First-principles data

## K3Bi3O8 in P-3, No. 147
r2SCAN+D3 results
calculated direct band gap: 1.32 eV

## Ca2WPN5 in Ima2, No. 46
r2SCAN results
density: 5.65 g cm⁻³
atomization energy per atom: 5.42 eV/atom